Simulation summary

[GGA-PBE] W3MoGeSi7 (I4mm), neutral Ge-on-W antisite (next to 2 Ge and 8 Si), 24-atom cell, from the pure elements: formation energy = 4.93 eV
[GGA-PBE] rhombohedral Al3 In1 O6 (R3, no. 146), neutral O vacancy (4-fold site), 40-atom cell, from the pure elements: formation energy = 4.51 eV